When tetragonal ordered KI0.5Br0.5 (P4/mmm) is calculated with PET-OMat-S (machine-learned potential), the energy of formation is -1.72 eV/atom.